First-principles data

| Compound | Space group | Theory | Volume [Å³ per atom] |
|---|---|---|---|
| MoReS$_{2}$Se$_{2}$ | P3m1 | PBE+D3(BJ) | 18.2 |